r2SCANh run on ordered Sc₀.₅In₀.₅N (P3m1), under uniaxial strain of -1.5% in the [11̄00] direction finished: computed E_gap = 2.35 eV